At the LAK with a full core hole on r²SCAN geometries level, an O atom (neighbours Ga at 1.93 Å (which has 6 O), Ga at 1.94 Å (5 O), In at 2.04 Å (5 O)) in amorphous InGaO_x (In/Ga = 3/1) (defect-free, quenched sample 5, 1 eV broadening, energy scale calibrated to ZnO's measured peak) (remark: such values missed their lab check; a learned potential made the glass) shows an O K-edge onset energy (σ = 0.25 Mb) of 531.88 eV, a centroid energy of the O K-edge absorption spectrum between 528 and 548 eV of 538.70 eV, an energy position of peak 1 of 2 in the O K-edge X-ray absorption near-edge structure of 534.5 eV and an O K-edge photoabsorption peak location (no. 2 of 2) of 539.5 eV.

At the r²SCAN with a full core hole level, an O atom (neighbours Ga at 1.86 Å (which has 4 O), Ga at 1.90 Å (4 O), Ga at 2.09 Å (5 O)) in amorphous phase of In-Ga-Zn-O with 2:3:1 cation stoichiometry (defect-free, quenched sample 7, 1 eV broadening, energy scale calibrated to ZnO's measured peak) (remark: such values missed their lab check; a learned potential made the glass) shows an O K-edge onset energy (σ = 0.25 Mb) of 532.80 eV, a centroid energy of the O K-edge absorption spectrum between 528 and 548 eV of 538.37 eV, an energy position of peak 1 of 3 in the O K-edge X-ray absorption near-edge structure of 534.8 eV, an O K-edge photoabsorption peak location (no. 2 of 3) of 537.5 eV and an E_peak (O K-edge absorption, peak 3 of 3) of 541.4 eV.